{"compound": "monoclinic MnIrSe₄", "space_group": "No. 10", "method": "r2SCAN+rVV10", "volume [Å³/atom]": 20.2}
{"compound": "monoclinic Sc₂Hf₃TaN₆", "space_group": "No. 12", "method": "r2SCAN", "interband ε2 (3 eV)": 0.98, "interband ε2 (5 eV)": 4.0}